First-principles data

compound; symmetry; case; functional; remark; result
ZnS(110) (F4̄3m)/Bi₂GeO₅(100) (Cmc2₁) stack, fit 2; -; -; r2SCAN+rVV10; -; "interface separation energy 0.505 J/m²; minimum interfacial distance 1.99 angstrom; interface dipole (ID) -0.0983 eV"
Fm-3m Li2Te(111) on R-3m Bi4Te3(10-14); -; -; r2SCAN+rVV10; -; "interface separation energy 0.338 J/m²; minimum interfacial distance 2.89 angstrom; interface dipole (ID) -0.783 eV"
F-43m GaAs(100) on I41/a BaWO4(001); -; -; r2SCAN+rVV10; -; "interface separation energy 0.770 J/m²; minimum interfacial distance 2.11 angstrom; interface dipole (ID) 1.51 eV"
ScAlO₃(001) (Pnma) with a LaAlO₃(112̄0) (R3̄c) overlayer; -; -; r2SCAN+rVV10 with HSE06 band edges; -; "valence-band edge of LaAlO₃ above that of ScAlO₃ -0.287 eV; conduction-band edge of LaAlO₃ above that of ScAlO₃ -1.58 eV"
Lu/InGaP₂(001) Schottky junction; -; -; r2SCAN; -; specific interfacial energy -3.40 J/m²
La₃Ba/a-SiO₂ interface; -; -; r2SCAN with HSE06 band edges; "a learned potential made the glass; doubtful"; hole Schottky barrier 6.27 eV
Pt(100) (Fm3̄m)/KCl(100) (Fm3̄m); -; -; r2SCAN+rVV10 with HSE06 band edges; this method failed a lab check: a barrier's change between two metals on one substrate; "electron Schottky barrier 3.29 eV; hole Schottky barrier 3.30 eV"
AlF₃(0001) (R3̄c)/ZnSnF₆(011̄2) (R3̄) stack, fit 2; -; -; r2SCAN+rVV10; -; "interface separation energy 0.971 J/m²; minimum interfacial distance 1.70 angstrom; interface dipole (ID) 0.921 eV"
CaTa₄O₁₁(101̄2) (P6₃22) with a LaInO₃(001) (Pnma) overlayer; -; -; r2SCAN+rVV10 with HSE06 band edges; -; "valence-band edge of LaInO₃ above that of CaTa₄O₁₁ 0.679 eV; conduction-band edge of LaInO₃ above that of CaTa₄O₁₁ 0.0760 eV"
In₀.₄₃₇₅Ga₀.₅₆₂₅As₀.₆₂₅P₀.₃₇₅/In₀.₅Al₀.₃₁₂₅Ga₀.₁₈₇₅P, pseudomorphic on GaAs(001); -; -; HSE06 + spin-orbit coupling; -; "conduction-band edge of In₀.₅Al₀.₃₁₂₅Ga₀.₁₈₇₅P above that of In₀.₄₃₇₅Ga₀.₅₆₂₅As₀.₆₂₅P₀.₃₇₅ 0.389 eV; valence-band edge of In₀.₄₃₇₅Ga₀.₅₆₂₅As₀.₆₂₅P₀.₃₇₅ above that of In₀.₅Al₀.₃₁₂₅Ga₀.₁₈₇₅P 0.609 eV; computed bandgap of In₀.₄₃₇₅Ga₀.₅₆₂₅As₀.₆₂₅P₀.₃₇₅ 1.20 eV; computed bandgap of In₀.₅Al₀.₃₁₂₅Ga₀.₁₈₇₅P 2.20 eV"
SrZnO₂(101) (Pnma) with a Ca₂GeO₄(101) (Pnma) overlayer; -; -; r2SCAN+rVV10 with HSE06 band edges; -; "valence-band edge of Ca₂GeO₄ above that of SrZnO₂ -1.51 eV; conduction-band edge of Ca₂GeO₄ above that of SrZnO₂ 0.0903 eV"
orthorhombic B₂IrNb₂; Cmmm, #65; partner: Cu(001); r2SCAN; -; "r2SCAN work of adhesion to Cu(001) 3.05 J/m²; wetting ratio Wad/2γ with Cu(001) (r²SCAN) 0.87; r²SCAN-calculated excess energy per unit area of the interface with Cu(001) 1.26 J/m²"